Computed values

In3BN2P2 (No. 115) was studied in HSE06 (remark: without LO-TO splitting), where its maximum zone-center phonon frequency (no LO-TO splitting) equals 665 cm⁻¹.
VNi (Cmmm) was studied in vdW-DF2 (remark: without LO-TO splitting), where its maximum zone-center phonon frequency (no LO-TO splitting) equals 264 cm⁻¹.
La2Ni3Ge (No. 187) was studied in r2SCAN (remark: without LO-TO splitting), where its maximum zone-center phonon frequency (no LO-TO splitting) equals 240 cm⁻¹.
BeZn3S4 (No. 38) was studied in r2SCAN (remark: without LO-TO splitting), where its maximum zone-center phonon frequency (no LO-TO splitting) equals 503 cm⁻¹.